DFT results

When the N$_{\mathrm{O}}$–V$_{\mathrm{O}}$ center in α-Al$_2$O$_3$ (charge 0, spin 1/2, about C1 symmetry, nucleus: Al with 5 O at 1.84 to 1.94 Å, 3.39 Å from the atom with the most spin) is calculated with PBEsol on HSE06 geometries, the ²⁷Al C$_Q$ is 6.90 MHz and the Voronoi spin population of the atom is 0.219 electrons.